Computed values

| compound | system | theory | remark | result |
|---|---|---|---|---|
| Ge vacancy near the HfO2/Ge(001) interface | on the Ge side, 3.2 Å from interface 1 (HfO2 on the top (001) face of Ge), site with 4 Ge nearest neighbors | HSE06 | one site in one model | total spin magnetisation in charge state 0 0.00 μ_B; minimum germanium–germanium separation across the vacancy in the 0 charge state 3.30 Å |
| Mn transport along the coincidence interface of Cu(111) with α-Al2O3(0001), Al-terminated | commensurate 13:4 interface supercell, rotated 13.9°, Al2O3 strained -4.2%/-4.2% | PBEsol | the same calculation in r2SCAN missed its lab check; an idealized interface; the cell's two interfaces act on each other across the thin layer | diffusion barrier of the Mn_CuV_Cu pair along [-101] 1.65 eV; diffusion barrier of the Mn_CuV_Cu pair along [1-21] 1.65 eV; Em(Mn_i) along [-101], interstitial or interstitialcy 1.25 eV; Em(Mn_i) along [1-21], interstitial or interstitialcy 1.25 eV |
| Si dangling bond (backed by two Si and one Ge) with added OH near the interface of HfO2/SiO2 on Si0.5Ge0.5(001) strained to Si | 0.6 Å into the Si0.5Ge0.5 from interface 1, its upper (001) face against SiO2 | HISS | one site in one model; the site was built around H, so may be tight; a lower structure may be missing; its depth differs with its charge; not checked against measurements | E_pass with O2 and H2 molecules, EF at midgap of Si0.5Ge0.5, negative means exothermic -4.50 eV; reaction energy of passivation by H2O with 1/2 H2 released (negative if exothermic), EF at mid-gap of Si0.5Ge0.5 -1.74 eV |
| (100)-oriented Si0.5Ge0.5 with a 2×1 surface whose dimer atoms each carry one Cl | etch step (*Ge)SiCl3 + *Ge-Cl → *Ge + *Ge + SiCl4(g) (SiCl4 leaving, with a neighbour's Cl; once the site has reacted with 2 Cl2), at the Si that starts bonded to Cl at 2.07, Cl at 2.07, Cl at 2.08, Cl at 2.68 and Ge at 2.55 Å, whose 2.55 Å bond breaks, 1.22 nm² cell | RPBE//r2SCAN+rVV10 | r2SCAN+rVV10 missed its lab check on desorption; includes the strain of a crowded layer; may include the relief of strain in an etched pit; one random arrangement of the alloy | rxn energy (to sep. products) -4.05 eV; E_des of the gaseous product -0.17 eV |